Computed values

| Formula | System | Method | Remark | Result |
|---|---|---|---|---|
| 8-cation-layer unsupported (110) slab of polar Pmn2_1 HfO2 | hkl relative to a 3.4 Å × 5.1 Å × 3.8 Å cell, unpassivated | r²SCAN+rVV10 | not checked against measurements; the k-mesh can miss a band edge | ionisation energy I (mean of top and bottom faces) 6.86 eV; EA (average of both surfaces) 2.89 eV; calculated energy band gap (counting any surface states) 3.97 eV |
| Si(001)-(2×1):H surface (termination intact outside the sites involved) | band of the umbrella of GeH3 bonded to Ge (2 modes per cell) at the reacting site after the step Ge2H6(g) → GeH3* + GeH3* (at neighbouring atoms of two dimers in one row (bare Ge and bare Ge)), cell covering 2.4 square nanometres | r²SCAN+rVV10 | not checked against measurements; this method's intensities are noisy on Si and Ge, and weak ones by twofold or more; the product may have lower forms | IR intensity per cell with the field normal to the surface 180 km/mol |
| bare Rh(111) surface | C atom (in CO; bonded to O, and to 3 Rh of the surface) of reacted COS (split into CO (on Rh) and S (on Rh)), adsorbed at a surface density of 1.01 × 10¹⁴ per cm² | PBEsol ΔSCF on r²SCAN+rVV10 geometries | its lab check passed, but had no case like this; other products may be lower | BE(C 1s) relative to the Fermi edge with single-line experimental calibration 285.38 eV |
| CH2C(CH)CH* ⟶ CH2C(C)CH* + H* dissociation on the mixed Ru/Si-terminated (110) facet of RuSi (CsCl type) | - | rev-vdW-DF2 | this method missed its lab check | activation energy from the adsorbed reactant 0.56 eV |
| gas-phase silylation reaction ZnCl2 + SiHCl3 → Zn(SiCl3)Cl + HCl | - | ωB97X-D3(BJ) | - | reaction entropy change ΔS at 298 K and a pressure of 1 bar -1.7 J/(mol K); ΣZPE(products) − ΣZPE(reactants) -6.3 kJ mol⁻¹ |
| amorphous multicomponent oxide with In, Ga and Zn cations in a mole ratio of 10:1:1 | O atom (bonded to 4 In at 2.10 to 2.19 Å), pristine structure from quench run 3 | r²SCAN with semicore states | such values missed their lab check; a learned potential made the glass | ¹⁷O quadrupole coupling constant (C_Q) -1.91 MHz |
| hydroxylated hexagonal La2O3(0001), with 10.0 OH per nm² | band of the O-H stretch of OH bonded to two La (mixed with the O-H stretch of OH bonded to three La; one mode per cell), 1.2 nm² cell | rev-vdW-DF2 | such values missed their lab check in r2SCAN+rVV10; one of several forms of this termination | harmonic wavenumber 3673 cm^-1 |
| H interstitial near the Ge(001) interface with GeO2 | 4.2 Å deep in the Ge from interface 1, bonds to 2 Ge at charge +1 vs. 1 Ge at charge -1 | HSE06 | one site in one model; a metastable level; its rebonding leaves an atom further out short of a bond; this method missed its lab check; includes rebonding | 1D configuration coordinate offset ΔQ, charge states 0/-1 11.1 amu^½ Å |
| (2×2)-O/Ru(0001) (0.25 ML, hcp hollow) | N atom (in N2; bonded to N, and to Ru of the surface) of reacted N2O (split into N2 (on Ru) and O (on Ru)), adsorbed at a surface density of 0.99 × 10¹⁴ per cm² | PBEsol ΔSCF on r²SCAN+rVV10 geometries | other products may be lower | BE(N 1s) relative to the Fermi edge with single-line experimental calibration 400.28 eV |
| wurtzite-phase AlN (0001) layer between two grounded Hf (0001) contacts | 8 cation planes thick, hcp Hf strained to fit the film, single domain, at the interface that the polarization points toward | r²SCAN+rVV10 | not checked against measurements; an interface reacted | areal density of contacts between aluminum in the film and hafnium in the electrode 36.0 per nm²; shortest distance from a film aluminum atom to an electrode hafnium atom 3.02 Å; average Al–Hf contact length (Al in the film, Hf in the electrode) 3.02 Å |
| a-Ta2O5 with an OH site density of 4.7 sites/nm² | bis(tert-butylimido)bis(dimethylamido)molybdenum adsorbed, cell footprint 1.27 nm² | ωB97M-V//r²SCAN+rVV10 | not checked against measurements; a lower, reacted state exists; crowded by its periodic images; one patch of a glass that a learned potential made; the slab has a lower form | E_ads of the molecule (negative = bound) -2.04 eV |
| amorphous In-Zn mixed oxide with a molar In-to-Zn ratio of 1:3 | O atom (neighbours Zn at 1.87 Å (which has 4 O), Zn at 1.96 Å (4 O), In at 2.03 Å (5 O)), pristine, quenched model 3, 1 eV broadening, energies calibrated against the measured ZnO peak | r²SCAN with half a core hole | not checked against measurements; a learned potential made the glass | maximum cross-section σ_max of the 1st of 4 O K-edge absorption peaks 0.77 Mb; maximum cross-section σ_max of O K-edge absorption peak 2 of 4 0.87 Mb; maximum cross-section of the 3rd of 4 peaks in the O K-edge absorption spectrum 0.66 Mb; oxygen K-edge X-ray absorption cross section at peak 4 of 4 0.58 Mb |